DFT results

Within r2SCAN, Pd7Sn (Fm-3m) is found to have an electronic DOS in a window of about ±0.2 eV centered on the Fermi energy of 1.108 states/eV per atom.
BaSi6N8O (Imm2) (-3.6% biaxial strain parallel to (001), zero out-of-plane strain) was studied in HSE06, where its calculated electronic band gap equals 5.68 eV.
Within PBEsol, niobium diphosphide (C2/m) (remark: without LO-TO splitting) is found to have a highest Γ-point phonon frequency of 436 cm-1.
LiAgIn2 (Fm-3m) was studied in PBEsol (remark: without LO-TO splitting), where its highest Γ-point phonon frequency equals 260 cm-1.
Within r2SCAN+D3(BJ), C2F6O3 (P-1) (pressure: 4.5 GPa) is found to have a calculated smallest direct gap of 5.572 eV.
Cu2CdSiSe2Te2 (C2) was studied in PET-MAD-S 1.6 (machine-learned potential), where its mean atomic volume equals 25.1 Å^3/atom.
Hf4ZrS9Te (P3m1) (ε_[11-20] = +3%, uniaxial) was studied in SCAN+rVV10, where its calculated electronic band gap equals 0.00 eV.
Zn2SnSiO6 (R3) (under biaxial strain of +1.2% in the (11-20) plane) was studied in r2SCAN+rVV10, where its calculated smallest direct gap equals 2.724 eV.
Within PBEsol, MgRh2In (P4/mmm) is found to have a mean atomic volume of 15.4 Å^3/atom.
Within HSE06, TlAlS2 (C2/c) (remark: doubtful: it relaxed to a cell whose proportions differ from the given one's by over 8%) is found to have a calculated smallest direct gap of 3.296 eV.
YGaSe2 (R-3m) was studied in r2SCAN, where its reciprocal of the direction-averaged inverse hole effective mass equals 0.213 mₑ.
Within SevenNet-l3i5 (machine-learned potential), ScCuSnS3 (P21/m) is found to have an E_f of -0.98 eV atom⁻¹.